DFT results

PBEsol predicts that tetragonal Li₃VO₄ (trilithium vanadate) in I4̄2m, No. 121 (remark: doubtful) has a me* of 4.41 mₑ.
TPSSh gives monoclinic H₈Mn₃P₂O₁₂ in P2₁/c, No. 14 (remark: not the ground state) a net spin moment of 0.60 Bohr magnetons per atom.